| Compound | System | Functional | Remark | Result |
|---|---|---|---|---|
| F-terminated Si(110) (one F per surface Si atom) | etch step (*Si)(*SiF)SiF2 + HF(g) → (*Si)SiF3 + *SiHF (HF breaking the Si-Si chain bond; once the site has reacted with 1 F2), A_cell = 1.25 nm² | HSE06-D3(BJ)//r2SCAN+rVV10 with a ωB97M-V cluster correction | r2SCAN+rVV10 missed its lab check on barriers | forward barrier from the adsorbed state 1.74 eV; E(TS) − E(separated reactants) 1.47 eV; reverse barrier height 2.62 eV; overall Ea (max. rise from any state to a later state) 1.74 eV |
| SiO2 (amorphous, Si-CH3 coverage 4.1 nm⁻²) | etch step (*O)2Si(CH3)2 + H2O(g) → (*O)2Si(CH3)(OH) + CH4(g) (H2O replacing CH3), cleavage of the 1.85 Å bond of the Si initially coordinated by O at 1.64 and 1.65 Å and C at 1.84 and 1.85 Å, cell area 1.45 nm² | rev-vdW-DF2//r2SCAN+rVV10 | r2SCAN+rVV10 missed its lab check on barriers; may include the release of crowding strain; one patch of a glass that a learned potential made; one site of one small amorphous model | forward barrier from the adsorbed state 2.11 eV; E(TS) − E(separated reactants) 1.78 eV; energy barrier for the back reaction from the adsorbed product complex 3.16 eV |